Calculated properties

monoclinic BrCl2Cs2I3Mg2 (Pm) by DFT (LDA) (remark: doubtful: it includes the strain energy of another functional's geometry) => ΔH_mix relative to Cs2Mg2Br3I3 (Pm) and Cs2Mg2Cl3I3 (Pm) -2.959 meV atom⁻¹